Simulation summary

With r2SCAN+rVV10, we obtain for a-B₁₅C₈₅ (at.%, ρ = 3.274 g/cm³) (remark: a learned potential made the glass; the glass is under strong stress; this method failed its lab check; its conductivities tend to be low) a Allen-Feldman thermal conductivity (100 K) of 0.450 W/(m K), a Allen-Feldman thermal conductivity (150 K) of 0.924 W/(m K), a Allen-Feldman thermal conductivity (200 K) of 1.44 W/(m K), a Allen-Feldman thermal conductivity (250 K) of 1.93 W/(m K), a Allen-Feldman thermal conductivity (400 K) of 3.03 W/(m K) and a Allen-Feldman thermal conductivity (500 K) of 3.47 W/(m K). Calculations on amorphous Ge41As20Sb8Te31 with r2SCAN+rVV10 (remark: a learned potential made the glass; this method failed its lab check; its conductivities tend to be low) yield a Allen-Feldman thermal conductivity (100 K) of 0.157 W/(m K), a Allen-Feldman thermal conductivity (150 K) of 0.166 W/(m K), a Allen-Feldman thermal conductivity (200 K) of 0.170 W/(m K), a Allen-Feldman thermal conductivity (250 K) of 0.171 W/(m K), a Allen-Feldman thermal conductivity (400 K) of 0.173 W/(m K) and a Allen-Feldman thermal conductivity (500 K) of 0.174 W/(m K). With r2SCAN+rVV10, we obtain for a-Ge₄₄As₈Te₁₇Se₃₁ (at.%) (remark: a learned potential made the glass; this method failed its lab check; its conductivities tend to be low) a Allen-Feldman thermal conductivity (100 K) of 0.164 W/(m K), a Allen-Feldman thermal conductivity (150 K) of 0.174 W/(m K), a Allen-Feldman thermal conductivity (200 K) of 0.178 W/(m K), a Allen-Feldman thermal conductivity (250 K) of 0.180 W/(m K), a Allen-Feldman thermal conductivity (400 K) of 0.183 W/(m K) and a Allen-Feldman thermal conductivity (500 K) of 0.183 W/(m K). With r2SCAN+rVV10, we obtain for a-SiO₂–TiO₂ (75 mol% SiO₂, 25 mol% TiO₂) (remark: a learned potential made the glass; this method failed its lab check; its conductivities tend to be low) a Allen-Feldman thermal conductivity (600 K) of 1.06 W/(m K). With r2SCAN+rVV10, we obtain for a-(HfO₂)₀.₆₆₃(La₂O₃)₀.₁₂₄(TiO₂)₀.₂₁₃ (remark: a learned potential made the glass; this method failed its lab check; its conductivities tend to be low) a Allen-Feldman thermal conductivity (100 K) of 0.389 W/(m K), a Allen-Feldman thermal conductivity (150 K) of 0.537 W/(m K), a Allen-Feldman thermal conductivity (200 K) of 0.650 W/(m K), a Allen-Feldman thermal conductivity (250 K) of 0.732 W/(m K), a Allen-Feldman thermal conductivity (400 K) of 0.864 W/(m K) and a Allen-Feldman thermal conductivity (500 K) of 0.905 W/(m K). With r2SCAN+rVV10, we obtain for a-(TiO₂)₀.₆₁(PbO)₀.₃₉ (remark: a learned potential made the glass; this method failed its lab check; its conductivities tend to be low) a Allen-Feldman thermal conductivity (600 K) of 0.816 W/(m K). Calculations on a-Si₀.₆₁La₀.₃₄Al₀.₀₅O₁.₃₄N₀.₃₁ with r2SCAN+rVV10 (remark: a learned potential made the glass; this method failed its lab check; its conductivities tend to be low) yield a Allen-Feldman thermal conductivity (100 K) of 0.348 W/(m K), a Allen-Feldman thermal conductivity (150 K) of 0.473 W/(m K), a Allen-Feldman thermal conductivity (200 K) of 0.564 W/(m K), a Allen-Feldman thermal conductivity (250 K) of 0.630 W/(m K), a Allen-Feldman thermal conductivity (400 K) of 0.746 W/(m K) and a Allen-Feldman thermal conductivity (500 K) of 0.787 W/(m K). With r2SCAN+rVV10, we obtain for a-Ge₂₈Si₂₃Se₄₉ (at.%) (remark: a learned potential made the glass; this method failed its lab check; its conductivities tend to be low) a Allen-Feldman thermal conductivity (100 K) of 0.157 W/(m K), a Allen-Feldman thermal conductivity (150 K) of 0.170 W/(m K), a Allen-Feldman thermal conductivity (200 K) of 0.175 W/(m K), a Allen-Feldman thermal conductivity (250 K) of 0.179 W/(m K), a Allen-Feldman thermal conductivity (400 K) of 0.182 W/(m K) and a Allen-Feldman thermal conductivity (500 K) of 0.183 W/(m K). Calculations on a-Sn₁₁Ge₂₄Te₂₇Se₃₈ (at.%) with r2SCAN+rVV10 (remark: a learned potential made the glass; this method failed its lab check; its conductivities tend to be low) yield a Allen-Feldman thermal conductivity (100 K) of 0.132 W/(m K), a Allen-Feldman thermal conductivity (150 K) of 0.138 W/(m K), a Allen-Feldman thermal conductivity (200 K) of 0.141 W/(m K), a Allen-Feldman thermal conductivity (250 K) of 0.142 W/(m K), a Allen-Feldman thermal conductivity (400 K) of 0.143 W/(m K) and a Allen-Feldman thermal conductivity (500 K) of 0.143 W/(m K). With r2SCAN+rVV10, we obtain for a-Ge₂₄As₃₆Te₄₀ (at.%) (remark: a learned potential made the glass; this method failed its lab check; its conductivities tend to be low) a Allen-Feldman thermal conductivity (100 K) of 0.130 W/(m K), a Allen-Feldman thermal conductivity (150 K) of 0.136 W/(m K), a Allen-Feldman thermal conductivity (200 K) of 0.139 W/(m K), a Allen-Feldman thermal conductivity (250 K) of 0.140 W/(m K), a Allen-Feldman thermal conductivity (400 K) of 0.142 W/(m K) and a Allen-Feldman thermal conductivity (500 K) of 0.142 W/(m K). With r2SCAN+rVV10, we obtain for a-(Ta₂O₅)₀.₄₉₆(Y₂O₃)₀.₁₈₅(SiO₂)₀.₃₁₉ (remark: a learned potential made the glass; this method failed its lab check; its conductivities tend to be low) a Allen-Feldman thermal conductivity (100 K) of 0.345 W/(m K), a Allen-Feldman thermal conductivity (150 K) of 0.453 W/(m K), a Allen-Feldman thermal conductivity (200 K) of 0.529 W/(m K), a Allen-Feldman thermal conductivity (250 K) of 0.585 W/(m K), a Allen-Feldman thermal conductivity (400 K) of 0.683 W/(m K) and a Allen-Feldman thermal conductivity (500 K) of 0.717 W/(m K). Calculations on a-(La₂O₃)₀.₂₅(SrO)₀.₄₅(ZrO₂)₀.₃ with r2SCAN+rVV10 (remark: a learned potential made the glass; this method failed its lab check; its conductivities tend to be low) yield a Allen-Feldman thermal conductivity (100 K) of 0.426 W/(m K), a Allen-Feldman thermal conductivity (150 K) of 0.553 W/(m K), a Allen-Feldman thermal conductivity (200 K) of 0.635 W/(m K), a Allen-Feldman thermal conductivity (250 K) of 0.689 W/(m K), a Allen-Feldman thermal conductivity (400 K) of 0.766 W/(m K) and a Allen-Feldman thermal conductivity (500 K) of 0.787 W/(m K).